DFT results

amorphous In-Ga-Zn oxide (In:Ga:Zn = 1:3:2), 96 O atoms, defect-free, quenched sample 8 by r2SCAN with semicore states (remark: such values missed their lab check; a learned potential made the glass) => all-site mean magnitude of C_Q (e²qQ/h) for ¹⁷O 4.12 MHz, mean oxygen-17 quadrupolar coupling magnitude C_Q for the 66 atoms with 3 metal nearest neighbours 4.76 MHz, mean oxygen-17 quadrupolar coupling magnitude C_Q for the 29 atoms with 4 metal nearest neighbours 2.63 MHz
In-Ga-Zn oxide (amorphous, 4:1:1 metal atomic ratio), without defects by DFT (r2SCAN) (remark: such values missed their lab check; a learned potential made the glass) => mean absolute ¹⁷O quadrupolar coupling constant C_Q averaged over 7 quenched samples 3.27 MHz, ¹⁷O ⟨abs(C_Q)⟩ (min over 7 quenched cells) 2.98 MHz, average magnitude of the ¹⁷O quadrupole coupling constant C_Q, highest of 7 melt-quenched structures 3.58 MHz, 1σ scatter of the mean quadrupole coupling constant magnitude C_Q of ¹⁷O over 7 quenched samples 0.19 MHz, mean size of the quadrupole coupling C_Q of ⁶⁷Zn, mean over 7 quenched samples 22.2 MHz, minimum mean magnitude of the ⁶⁷Zn nuclear quadrupole coupling constant C_Q over 7 quenched samples 17.1 MHz
amorphous In-Ga oxide (In:Ga = 3:1), 108 O atoms, defect-free, quenched sample 8 by LAK on r2SCAN geometries (remark: such values missed their lab check; a learned potential made the glass) => all-site mean magnitude of C_Q (e²qQ/h) for ¹⁷O 3.13 MHz, mean oxygen-17 quadrupolar coupling magnitude C_Q for the 44 atoms with 3 metal nearest neighbours 4.35 MHz, mean oxygen-17 quadrupolar coupling magnitude C_Q for the 63 atoms with 4 metal nearest neighbours 2.24 MHz